First-principles data

Task: estimate the r2SCAN+rVV10 result for the etch step (*NH)(*O)SiF2 + HF(g) + HF(g) → (*NH)SiF3 + *OH + HF(g) (HF breaking the Si-O back bond, with a second HF as the proton's relay; once the site has reacted with 1 HF) on amorphous Si2N2O with 1.7 NH2, 3.4 OH and 3.4 NH per nm² (at the Si that starts bonded to F at 1.58, F at 1.60, O at 1.62 and N at 1.68 Å, whose 1.62 Å bond breaks, 1.18 nm² cell) (remark: a proton is already shared or passed in the adsorbed state; one patch of a glass that a learned potential made; one site of one small amorphous model; the surface is metastable, as it has a lower form).
Answer: ΔE_ZPE (coadsorption of both molecules, before reaction) 0.21 eV